DFT results

With PBEsol+D3(BJ), we obtain for SiO2 (C2/c) (-3% uniaxial strain along [010]) a calculated band gap of 6.21 eV. Experimentally, unstrained SiO2 (quartz, P3121) has a band gap of 9.0 eV (approximate).
Calculations on ordered ZnS0.5Se0.5 (R3m) with DFT (r2SCAN) yield a calculated band gap of 2.06 eV.